DFT results

crystal, system, method, remark, result
Fd-3m germanium host with aluminum impurities at 3.12% occupancy of the Ge site (1.4×10²¹ cm⁻³), "periodic array of neutral dopants, at the undoped r2SCAN lattice, no spin-orbit coupling, conduction band edge taken at L", LAK on r2SCAN geometries, not checked against measurements, impurity potential seen by holes 0.40 eV from E_V at a crystal momentum transfer of 0.78 Å⁻¹ (rms matrix element × V_cell) 69 eV Å³
reactant complex of the gas-phase ligand exchange MoH2Cp2 + Al(CH3)3 → MoH2(CH3)Cp + Al(CH3)2Cp, singlet, ωB97X-D3(BJ), -, r(Al–C) for the bond made in the reaction 3.38 Å; Al-C Mayer bond order (bond formed by the reaction) 0.00
added hydrogen atom in amorphous Pd₈₀Si₂₀, "mean over cells, at the most stable site", DFT-r2SCAN, a learned potential made the glass, distance from H to the nearest host atom 1.76 Å; coordination number of H 4.7
non-crystalline SiO₂ with 4.1 surface OH groups per square nanometer, "reaction OH* + APTES → C9H22NO3Si* + H2O (APTES = (3-aminopropyl)triethoxysilane), 1.45 nm² cell", optB88-vdW//r2SCAN+rVV10, r2SCAN+rVV10 missed its lab check on barriers; a lower path may exist; one patch of a glass that a learned potential made; the slab has a lower form, barrier height measured from the adsorbed state 1.60 eV; E_TS − E(separated reactants) -0.43 eV
amorphous InGaZnO4, "O atom (bonded to 2 In and 2 Ga; 3.98 Å from the defect) at interstitial H (charge -1; as H on metal; nearest metals Ga at 1.8 Å, In at 2.0 Å, Ga at 2.9 Å, In at 2.9 Å and In at 3.0 Å)", LAK on r2SCAN geometries, "such values missed their lab check; a learned potential made the glass; usually not the lowest form at this charge; the sign means little, as η is near 1", nuclear quadrupole coupling constant C_Q of ¹⁷O 2.44 MHz
monoclinic HfO₂, "Se atom occupying an O lattice site, on the O site with 3 Hf neighbours at a mean 2.08 Å, net spin 0 μB at charge +4 and 1 μB at charge +3, in a metastable form at charge +4", DD-r2SCAN, it has rearranged away from the named sites; one charge is never the lowest (negative U); such values missed their lab check, emission FWHM at 0 K for electron capture in charge state +4 0.55 eV
gas-phase reaction GaH2(OMe) → GaH + MeOH, -, ωB97M-V//PBE0-D3(BJ), not checked against measurements, enthalpy of reaction at 298 K 121.1 kJ/mol; reaction free energy at 298 K and 1 bar 81 kJ/mol; reaction free energy at 500 K and 1 bar 53 kJ/mol; reaction free energy at 700 K and 1 bar 26 kJ/mol
SiH₃OC(CH₃)(CHC(CH₃)(O))* → acac* + SiH₃* on Cu(111), acac: acetylacetonate, RPBE//rev-vdW-DF2, it probably has a faster way to split, E_TS − E(gas-phase reactant) 1.46 eV
unsupported 6-cation-layer Hf₀.₅Zr₀.₅O₂ (100) slab cleaved from the antipolar Pbca phase, "indexed on a 10.0 × 5.2 × 5.1 Å cell, Hf and Zr in alternate planes, with 1 × (O replaced by NH) on each face per 27 Å² cell", LDA on r2SCAN+rVV10 geometries, not checked against measurements, "E_surf (mean of both faces, relative to the crystal and free NH3 and H2O at 0 K) 2.9 J/m^2; E_rel w.r.t. bulk monoclinic P21/c, NH₃(g) and H₂O(g) at 0 K 823.3 meV per cation; parent bulk phase energy with the monoclinic (P21/c) bulk set to zero 26.8 meV per cation; substitution energy relative to the clean slab, per O replaced by NH, with NH₃ as reactant and H₂O as by-product (negative if exothermic) 1.383 eV"
freestanding Al₂O₃ thin film with (100) surfaces and 6 cation layers derived from the bulk θ structure (C2/m), "indexed on a 11.8 × 2.9 × 5.6 Å cell, 2×1 cell, with 1 × (O added as a peroxide) on each face per 33 Å² cell", r2SCAN+rVV10, not checked against measurements; rough, triplet–singlet energy difference (positive when the singlet is lower) 4.7 eV
amorphous oxide with a metal composition of In:Ga:Zn = 1:1:4, "O atom (bonded to 1 In, 1 Ga and 2 Zn at 1.87 to 2.33 Å), defect-free, quenched sample 4", HSE06 on r2SCAN geometries, "such values missed their lab check; a learned potential made the glass; the sign means little, as η is near 1", nuclear quadrupole coupling constant C_Q of ¹⁷O 2.94 MHz
nitrogen–gold neutral-atom pair in isolation, "lowest electronic state found, relative to the separate atoms", scalar-relativistic r2SCAN, not checked against measurements, E_int at R = 1.1 Å 30.30 eV; E_int at R = 1.2 Å 16.68 eV; E_int at R = 1.3 Å 8.328 eV; E_int at R = 1.4 Å 3.311 eV; E_int at R = 1.5 Å 0.402 eV; E_int at R = 1.6 Å -1.190 eV